Simulation summary

crystal & space group & case & theory & median mean free path Λ of thermal energy carriers [nm] & v$_{median}$ of heat-carrying phonons [km s⁻¹] & median relaxation time τ of the heat carriers [ps] \\
\hline
barium tellurate & P2$_{1}$/c, #14 & at 600 K & DFT-r2SCAN & 6.8 & 1.9 & 3.7 \\
ordered Sr$_{0.75}$Ca$_{0.25}$O & Cmmm, #65 & at 300 K & DFT-r2SCAN & 52 & 3.4 & 14 \\